Calculated properties

compound, symmetry, system, functional, remark, result
tetragonal (P42/nmc) HfO2 with Mn on 6.25% of the cation sites and compensating vacancies on 3.12% of the O sites, -, "stress-free, one quasi-random Hf30Mn2O62 cell", r²SCAN+rVV10, "the tetragonal cell is distorted, and is tetragonal only on average", ECN(Mn) 5.5; mean bond length of manganese atoms 2.168 angstrom; ECN(Hf) 6.7; mean bond length of hafnium atoms 2.131 angstrom; ECN(O) 3.4; mean bond length of oxygen atoms 2.135 angstrom
cubic carbon, "Fd-3m, cubic", "under equibiaxial tensile strain in the (100) plane, relaxed along the normal", r2SCAN meta-GGA, not checked against measurements, theoretical strength σ_th under biaxial loading (first maximum of true stress vs. strain) 115.2 GPa; in-plane equibiaxial strain ΔL/L_0 at the stress peak 26 %; theoretical strength as a fraction of the biaxial elastic modulus 0.095
wurtzite GaN with Gd on 25% of the cation sites, -, "stress-free, one quasi-random Ga36Gd12N48 cell, uniform polarization reversal through the layered hexagonal structure", DFT (PBEsol), not checked against measurements, "ferroelectric switching barrier 306.4 meV per formula unit; ΔE between final and initial polarization states, E_final − E_initial, with dopants kept on their original sites 9.3 meV per formula unit"
clean (100) surface of TiN, -, "reaction MoCl5 → MoCl4* + Cl* at a full inhibitor layer of butyltrihydroxysilane (bound by Si(nBu)(OH)3 → SiC4H11O3* + ½ H2; 5.6 per nm²), less one molecule per cell,, 1.78 nm² supercell, gas pressure 10 Pa", transition-state theory on optB88-vdW//r²SCAN+rVV10, "not checked against measurements; an unconfirmed saddle; the adsorbed precursor is ionized, so this holds only at about one per cell; with estimated vibrations", "activation energy of the reaction from the adsorbed state, from the local Arrhenius slope at 400 °C 0.53 eV; base-10 logarithm of the unimolecular rate constant from the adsorbed state in s⁻¹ at 400 °C 6.8; log10(r_fwd / s⁻¹) per site at 400 °C, reverse reaction neglected 3.9"
low-density a-InGaZnO4 (ρ = 5.53 g/cm³), -, "O atom (bonded to 1 In, 1 Ga and 1 Zn; 2.73 Å from the defect) at an O vacancy holding one H (charge +1; as H on metal; the missing O was bonded to 1 In and 2 Ga; nearest metals Ga at 1.8 Å, Ga at 1.8 Å, In at 2.2 Å, Zn at 3.4 Å and In at 3.4 Å)", r2SCAN meta-GGA, "not checked against measurements; a learned potential made the glass; without the cell's charged background, about 0.2 eV higher per unit of positive charge; with the core hole its sign may differ", "O 1s BE shift (initial state only) vs. mean O BE of the defect-free film 0.15 eV; initial-state contribution to the O 1s binding energy shift, referenced to the same atom with no defect present 0.30 eV"
initially clean Cu(111) with 6.1 Cl atoms added per nm², -, "recoil ejection of Cl from the surface, outermost surface Cl, 3-fold coordinated to Cu, kicked straight out along the normal, lateral cell area 0.66 nm², 0 K", r2SCAN meta-GGA, -, mean length of its Cl-Cu bonds to the surface (before the kick) 2.37 Å; pre-recoil Bader charge Q_B of the Cl that receives the kick -0.51 e; mean partial charge from Bader analysis on the copper attached to it before momentum transfer 0.15 e
Mo(110) (clean surface), -, "1,2,4-triazole adsorbed, in-plane cell area 1.12 nm²", transition-state theory on optB88-vdW//r²SCAN+rVV10, not checked against measurements, Arrhenius desorption activation energy of the intact molecule at 250 °C 2.03 eV; log10 of the molecular desorption rate constant in s⁻¹ at 150 °C -5.7; log10 of the molecular desorption rate constant in s⁻¹ at 250 °C -1.0; log10 of the molecular desorption rate constant in s⁻¹ at 350 °C 2.1; log10 of the molecular desorption rate constant in s⁻¹ at 450 °C 4.3
gas-phase reaction BH2(NHMe) → BH + MeNH2, -, -, transition-state theory on ωB97M-V//PBE0-D3(BJ), not checked against measurements; the saddle lies below the separated products; the program warned about an electronic state, log10 of the high-pressure-limit unimolecular rate constant k∞ in s⁻¹ at 200 °C -38.2; log10 of the high-pressure-limit unimolecular rate constant k∞ in s⁻¹ at 300 °C -28.5; log10 of the high-pressure-limit unimolecular rate constant k∞ in s⁻¹ at 400 °C -21.7
t-phase Hf0.5Zr0.5O2 (P42/nmc) with 6.25% Y (cation-site basis) and 1.56% compensating O vacancies (O-site basis), -, "on a (111) polar-phase template at -2% epitaxial strain, in its own energetically favored orientation, one Hf15Zr15Y2O63 quasirandom configuration", r²SCAN+rVV10, "the tetragonal cell is distorted, and is tetragonal only on average", Born effective charge Z* of Y (average) 3.97 e; Born effective charge Z* of Hf (average) 5.21 e; Born effective charge Z* of Zr (average) 5.36 e; Born effective charge Z* of O (average) -2.64 e
A15 Mo3Al, Pm-3n, -, r²SCAN + Boltzmann transport, this method missed its lab check, electron-phonon resistivity ρ_e-ph at T = 295 K 21.2 uOhm cm; electron-phonon resistivity ρ_e-ph at T = 373 K 28.0 uOhm cm; electron-phonon resistivity ρ_e-ph at T = 673 K 53.4 uOhm cm
(2×1)-O/W(110) with 1/2 ML of O at 3-fold sites, -, "HfCl4 adsorbed, 1.13 nm² supercell, gas pressure 10 Pa", transition-state theory on rev-vdW-DF2//r²SCAN+rVV10, not checked against measurements, "log10 of the equilibrium fractional coverage of the molecular (non-dissociated) precursor state at 250 °C, ignoring its reactions 0.0"
4H-SiC, P63mc, "P on C's site next to a vacancy of C, 4H polytype, charge +2, spin 1/2, on the quasi-cubic site of C and the quasi-cubic site of C, about C1 symmetry, nucleus: Si with 3 C at 1.87 to 1.91 Å and 1 Si at 2.63 Å, 3.31 Å from the atom with the most spin", PBEsol on HSE06 geometries, the isotropic part lacks core polarization, isotropic HFCC of ²⁹Si -33.5 MHz; ²⁹Si anisotropic HFCC A_aniso (A∥ = A_iso + 2A_aniso) -7.78 MHz